Computed values

At the r²SCAN+rVV10 level, a free-standing (110) film of 4 cation layers cut from rutile (P42/mnm) GeO2 (2×1 cell, with 2 × (O replaced by 2 F) on each face per 36 Å² cell) (remark: not checked against measurements) shows a surface stress along the cell's 5.75 Å edge (positive if tensile) of -1.18 N/m, a surface stress perpendicular to the cell's 5.75 Å edge (positive if tensile) of 3.22 N/m and a magnitude of the shear surface stress along the cell's 5.75 Å edge of 0.00 N/m.